First-principles data

alpha-gallium nitride, Sb_N, charge +1, spin 1/2, about C1 symmetry, nucleus: Ga with 3 N at 1.89 to 1.91 Å and 1 Sb at 2.48 Å, 2.48 Å from the atom with the most spin; DD-PBE0 on HSE06 geometries; CQ(⁶⁹Ga) 52.7 MHz; net spin within the atom's Voronoi cell 0.109 electrons